Crystal; Case; Functional; Remark; Result
vapor-phase conversion of RhH(CO)3 into RhH(C2H5)I(CO)3 via CH3CH2I oxidative addition; -; transition-state theory with Eckart tunneling on ωB97M-V//ωB97X-D3(BJ); "this method missed its lab check on rates; may be far slower at low pressure; backside and radical paths weren't searched"; "decadic logarithm of the fraction of reactive collisions in the infinite-pressure limit at 100 °C -22.4; decadic logarithm of the fraction of reactive collisions in the infinite-pressure limit at 200 °C -18.9; decadic logarithm of the fraction of reactive collisions in the infinite-pressure limit at 300 °C -16.6; decadic logarithm of the fraction of reactive collisions in the infinite-pressure limit at 400 °C -15.0"
gas-phase abstraction Ir(cod)Cp + OH → Ir(cyclo[CH2CH2CHCHCH2CHCHCH])Cp + H2O; cod: 1,5-cyclooctadiene; transition-state theory with Eckart tunneling on ωB97M-V//ωB97X-D3(BJ); "not checked against measurements; overstated, as the saddle lies below the reactants"; "decadic logarithm of the fraction of reactive collisions in the infinite-pressure limit at 100 °C -1.9; decadic logarithm of the fraction of reactive collisions in the infinite-pressure limit at 200 °C -2.4; decadic logarithm of the fraction of reactive collisions in the infinite-pressure limit at 300 °C -2.7; decadic logarithm of the fraction of reactive collisions in the infinite-pressure limit at 400 °C -2.9"
the gas-phase abstraction Rh(Me-amd)(CO)2 + NH2 → Rh(CH3NC(CH2)NCH3)(CO)2 + NH3; Me-amd: N,N'-dimethylacetamidinate; transition-state theory with Eckart tunneling on ωB97M-V//ωB97X-D3(BJ); not checked against measurements; "decadic logarithm of the fraction of reactive collisions in the infinite-pressure limit at 100 °C -7.9; decadic logarithm of the fraction of reactive collisions in the infinite-pressure limit at 200 °C -7.3; decadic logarithm of the fraction of reactive collisions in the infinite-pressure limit at 300 °C -6.8; decadic logarithm of the fraction of reactive collisions in the infinite-pressure limit at 400 °C -6.4"
gas-phase ligand exchange PtH(CH3)2Cp + SiH4 → PtH2(CH3)Cp + SiH3CH3; -; transition-state theory with Eckart tunneling on ωB97M-V//ωB97X-D3(BJ); not checked against measurements; "decadic logarithm of the fraction of reactive collisions in the infinite-pressure limit at 100 °C -32.0; decadic logarithm of the fraction of reactive collisions in the infinite-pressure limit at 200 °C -26.3; decadic logarithm of the fraction of reactive collisions in the infinite-pressure limit at 300 °C -22.6; decadic logarithm of the fraction of reactive collisions in the infinite-pressure limit at 400 °C -20.0"
gas-phase ligand-exchange reaction InF3 + SiH2Cl2 → InHF2 + SiHCl2F; -; transition-state theory with Eckart tunneling on ωB97M-V//ωB97X-D3(BJ); "not checked against measurements; overstated, as the saddle lies below the reactants"; "decadic logarithm of the fraction of reactive collisions in the infinite-pressure limit at 100 °C -3.7; decadic logarithm of the fraction of reactive collisions in the infinite-pressure limit at 200 °C -4.0; decadic logarithm of the fraction of reactive collisions in the infinite-pressure limit at 300 °C -4.2; decadic logarithm of the fraction of reactive collisions in the infinite-pressure limit at 400 °C -4.3"
gas-phase abstraction Ir(Me-amd)(CO)2 + H → Ir(CH3NC(CH3)NCH2)(CO)2 + H2; Me-amd: N,N'-dimethylacetamidinate; transition-state theory with Eckart tunneling on ωB97M-V//ωB97X-D3(BJ); not checked against measurements; "decadic logarithm of the fraction of reactive collisions in the infinite-pressure limit at 100 °C -4.2; decadic logarithm of the fraction of reactive collisions in the infinite-pressure limit at 200 °C -3.8; decadic logarithm of the fraction of reactive collisions in the infinite-pressure limit at 300 °C -3.5; decadic logarithm of the fraction of reactive collisions in the infinite-pressure limit at 400 °C -3.3"
gas-phase reaction GeH3OH + H2O → GeH2(OH)2 + H2; -; transition-state theory with Eckart tunneling on ωB97M-V//ωB97X-D3(BJ); this method missed its lab check on rates; "decadic logarithm of the fraction of reactive collisions in the infinite-pressure limit at 100 °C -26.3; decadic logarithm of the fraction of reactive collisions in the infinite-pressure limit at 200 °C -21.8; decadic logarithm of the fraction of reactive collisions in the infinite-pressure limit at 300 °C -18.7; decadic logarithm of the fraction of reactive collisions in the infinite-pressure limit at 400 °C -16.6"
vapor-phase conversion of HfF4 to Hf(CH3C(O)O)F3 by protonolysis with CH3C(O)OH (byproduct HF); -; transition-state theory with Eckart tunneling on ωB97M-V//ωB97X-D3(BJ); "this method missed its lab check on rates; overstated, as the saddle lies below the reactants"; "decadic logarithm of the fraction of reactive collisions in the infinite-pressure limit at 100 °C -1.2; decadic logarithm of the fraction of reactive collisions in the infinite-pressure limit at 200 °C -2.0; decadic logarithm of the fraction of reactive collisions in the infinite-pressure limit at 300 °C -2.6; decadic logarithm of the fraction of reactive collisions in the infinite-pressure limit at 400 °C -2.9"
the gas-phase protolysis Rh(CH2CHCH2)3 + PH3 → Rh(CH2CHCH2)2(PH2) + CH3CHCH2; -; transition-state theory with Eckart tunneling on ωB97M-V//ωB97X-D3(BJ); this method missed its lab check on rates; "decadic logarithm of the fraction of reactive collisions in the infinite-pressure limit at 100 °C -11.8; decadic logarithm of the fraction of reactive collisions in the infinite-pressure limit at 200 °C -10.5; decadic logarithm of the fraction of reactive collisions in the infinite-pressure limit at 300 °C -9.5; decadic logarithm of the fraction of reactive collisions in the infinite-pressure limit at 400 °C -8.8"
gas-phase ligand-exchange reaction SiH2I2 + In(CH3)3 → SiHI2CH3 + InH(CH3)2; -; transition-state theory with Eckart tunneling on ωB97M-V//ωB97X-D3(BJ); "not checked against measurements; part of the path wasn't followed, so the barrier may be higher"; "decadic logarithm of the fraction of reactive collisions in the infinite-pressure limit at 100 °C -17.5; decadic logarithm of the fraction of reactive collisions in the infinite-pressure limit at 200 °C -15.2; decadic logarithm of the fraction of reactive collisions in the infinite-pressure limit at 300 °C -13.7; decadic logarithm of the fraction of reactive collisions in the infinite-pressure limit at 400 °C -12.6"
gas-phase reaction MoH2Cp2 + Si(OH)(CH3)(OSiH3)2 → MoH(OSi(CH3)(OSiH3)2)Cp2 + H2; "second reactant: a molecular model of a silanol beside a methyl; surface modeled: a low-k organosilicate"; transition-state theory with Eckart tunneling on ωB97M-V//ωB97X-D3(BJ); not checked against measurements; "decadic logarithm of the fraction of reactive collisions in the infinite-pressure limit at 100 °C -29.8; decadic logarithm of the fraction of reactive collisions in the infinite-pressure limit at 200 °C -25.0; decadic logarithm of the fraction of reactive collisions in the infinite-pressure limit at 300 °C -21.8; decadic logarithm of the fraction of reactive collisions in the infinite-pressure limit at 400 °C -19.6"
gas-phase ligand-exchange reaction Hf(CH3O)4 + SiH2Cl2 → Hf(CH3O)3Cl + SiH2ClOCH3; -; transition-state theory with Eckart tunneling on ωB97M-V//ωB97X-D3(BJ); "not checked against measurements; overstated, as the saddle lies below the reactants"; "decadic logarithm of the fraction of reactive collisions in the infinite-pressure limit at 100 °C -2.7; decadic logarithm of the fraction of reactive collisions in the infinite-pressure limit at 200 °C -3.3; decadic logarithm of the fraction of reactive collisions in the infinite-pressure limit at 300 °C -3.7; decadic logarithm of the fraction of reactive collisions in the infinite-pressure limit at 400 °C -4.0"
vapor-phase conversion of CuI into CuH(OH)I via H2O oxidative addition; -; transition-state theory with Eckart tunneling on ωB97M-V//ωB97X-D3(BJ); "this method missed its lab check on rates; part of the path wasn't followed, so the barrier may be higher; needs a change of spin, so may be far slower; may be far slower at low pressure; a path in another spin may be far faster"; "log_10 P_rxn per collision (triplet PES, T = 100 °C, high-pressure limit) -44.6; log_10 P_rxn per collision (triplet PES, T = 200 °C, high-pressure limit) -35.8; log_10 P_rxn per collision (triplet PES, T = 300 °C, high-pressure limit) -29.9; log_10 P_rxn per collision (triplet PES, T = 400 °C, high-pressure limit) -25.8"
gas-phase exchange Ru(CH2CHCH2)2(cod) + SiH2Cl2 = Ru(CH2CHCH2)(cod)Cl + SiH2ClCH2CHCH2; cod: 1,5-cyclooctadiene; transition-state theory with Eckart tunneling on ωB97M-V//ωB97X-D3(BJ); "not checked against measurements; part of the path wasn't followed, so the barrier may be higher"; "decadic logarithm of the fraction of reactive collisions in the infinite-pressure limit at 100 °C -25.0; decadic logarithm of the fraction of reactive collisions in the infinite-pressure limit at 200 °C -20.9; decadic logarithm of the fraction of reactive collisions in the infinite-pressure limit at 300 °C -18.3; decadic logarithm of the fraction of reactive collisions in the infinite-pressure limit at 400 °C -16.4"
gas-phase ligand-exchange reaction GaHF2 + SiH4 → GaH2F + SiH3F; -; transition-state theory with Eckart tunneling on ωB97M-V//ωB97X-D3(BJ); not checked against measurements; "decadic logarithm of the fraction of reactive collisions in the infinite-pressure limit at 100 °C -7.1; decadic logarithm of the fraction of reactive collisions in the infinite-pressure limit at 200 °C -6.4; decadic logarithm of the fraction of reactive collisions in the infinite-pressure limit at 300 °C -5.9; decadic logarithm of the fraction of reactive collisions in the infinite-pressure limit at 400 °C -5.6"
gas-phase reaction HfI4 + Si(OH)(CH3)(OSiH3)2 → Hf(OSi(CH3)(OSiH3)2)I3 + HI; "second reactant: a molecular model of a silanol beside a methyl; surface modeled: a low-k organosilicate"; transition-state theory with Eckart tunneling on ωB97M-V//ωB97X-D3(BJ); "not checked against measurements; another of the model's groups binds in the highest saddle, which may lie too low; overstated, as the saddle lies below the reactants"; "decadic logarithm of the fraction of reactive collisions in the infinite-pressure limit at 100 °C -4.4; decadic logarithm of the fraction of reactive collisions in the infinite-pressure limit at 200 °C -5.1; decadic logarithm of the fraction of reactive collisions in the infinite-pressure limit at 300 °C -5.5; decadic logarithm of the fraction of reactive collisions in the infinite-pressure limit at 400 °C -5.7"
gas-phase exchange SiH2(CH3)(N(CH3)2) + BH3 = SiH3N(CH3)2 + BH2CH3; -; transition-state theory with Eckart tunneling on ωB97M-V//ωB97X-D3(BJ); not checked against measurements; "decadic logarithm of the fraction of reactive collisions in the infinite-pressure limit at 100 °C -9.3; decadic logarithm of the fraction of reactive collisions in the infinite-pressure limit at 200 °C -8.5; decadic logarithm of the fraction of reactive collisions in the infinite-pressure limit at 300 °C -7.9; decadic logarithm of the fraction of reactive collisions in the infinite-pressure limit at 400 °C -7.5"
the gas-phase oxidative addition Ir(acac)(cod) + SiH2Cl2 → IrH(SiHCl2)(acac)(cod); acac: acetylacetonate, cod: 1,5-cyclooctadiene; transition-state theory with Eckart tunneling on ωB97M-V//ωB97X-D3(BJ); "this method missed its lab check on rates; overstated, as the saddle lies below the reactants; may be far slower at low pressure"; "decadic logarithm of the fraction of reactive collisions in the infinite-pressure limit at 100 °C -6.9; decadic logarithm of the fraction of reactive collisions in the infinite-pressure limit at 200 °C -6.8; decadic logarithm of the fraction of reactive collisions in the infinite-pressure limit at 300 °C -6.8; decadic logarithm of the fraction of reactive collisions in the infinite-pressure limit at 400 °C -6.7"
gas-phase reaction SnCl2F2 + HF → SnClF3 + HCl; -; transition-state theory with Eckart tunneling on ωB97M-V//ωB97X-D3(BJ); this method missed its lab check on rates; "decadic logarithm of the fraction of reactive collisions in the infinite-pressure limit at 100 °C -11.2; decadic logarithm of the fraction of reactive collisions in the infinite-pressure limit at 200 °C -9.7; decadic logarithm of the fraction of reactive collisions in the infinite-pressure limit at 300 °C -8.7; decadic logarithm of the fraction of reactive collisions in the infinite-pressure limit at 400 °C -8.0"
gas-phase ligand exchange Rh(hfac)(CO)2 + Si2H6 → RhH(CO)2 + CF3C(O)CHC(CF3)OSiH2SiH3; hfac: hexafluoroacetylacetonate; transition-state theory with Eckart tunneling on ωB97M-V//ωB97X-D3(BJ); not checked against measurements; "decadic logarithm of the fraction of reactive collisions in the infinite-pressure limit at 100 °C -20.1; decadic logarithm of the fraction of reactive collisions in the infinite-pressure limit at 200 °C -17.0; decadic logarithm of the fraction of reactive collisions in the infinite-pressure limit at 300 °C -15.0; decadic logarithm of the fraction of reactive collisions in the infinite-pressure limit at 400 °C -13.6"
the gas-phase protolysis SiH(CH3)3 + HBr → SiHBr(CH3)2 + CH4; -; transition-state theory with Eckart tunneling on ωB97M-V//ωB97X-D3(BJ); this method missed its lab check on rates; "decadic logarithm of the fraction of reactive collisions in the infinite-pressure limit at 100 °C -23.1; decadic logarithm of the fraction of reactive collisions in the infinite-pressure limit at 200 °C -19.0; decadic logarithm of the fraction of reactive collisions in the infinite-pressure limit at 300 °C -16.3; decadic logarithm of the fraction of reactive collisions in the infinite-pressure limit at 400 °C -14.5"
gas-phase reaction Al(CH3)2Cl + HBr → Al(CH3)BrCl + CH4; -; transition-state theory with Eckart tunneling on ωB97M-V//ωB97X-D3(BJ); this method missed its lab check on rates; "decadic logarithm of the fraction of reactive collisions in the infinite-pressure limit at 100 °C -5.6; decadic logarithm of the fraction of reactive collisions in the infinite-pressure limit at 200 °C -5.3; decadic logarithm of the fraction of reactive collisions in the infinite-pressure limit at 300 °C -5.0; decadic logarithm of the fraction of reactive collisions in the infinite-pressure limit at 400 °C -4.8"
gas-phase ligand exchange MoO2(acac)2 + BCl3 → MoO2(acac)Cl + BCl2OC(CH3)(CHC(CH3)(O)); acac: acetylacetonate; transition-state theory with Eckart tunneling on ωB97M-V//ωB97X-D3(BJ); "not checked against measurements; part of the path wasn't followed, so the barrier may be higher"; "decadic logarithm of the fraction of reactive collisions in the infinite-pressure limit at 100 °C -9.2; decadic logarithm of the fraction of reactive collisions in the infinite-pressure limit at 200 °C -8.6; decadic logarithm of the fraction of reactive collisions in the infinite-pressure limit at 300 °C -8.1; decadic logarithm of the fraction of reactive collisions in the infinite-pressure limit at 400 °C -7.8"
bimolecular gas-phase insertion step SiF2 + Si(CH3)4 → CH3Si(CH3)2SiF2CH3; -; transition-state theory with Eckart tunneling on ωB97M-V//ωB97X-D3(BJ); "this method missed its lab check on rates; may be far slower at low pressure"; "decadic logarithm of the fraction of reactive collisions in the infinite-pressure limit at 100 °C -25.6; decadic logarithm of the fraction of reactive collisions in the infinite-pressure limit at 200 °C -21.3; decadic logarithm of the fraction of reactive collisions in the infinite-pressure limit at 300 °C -18.5; decadic logarithm of the fraction of reactive collisions in the infinite-pressure limit at 400 °C -16.5"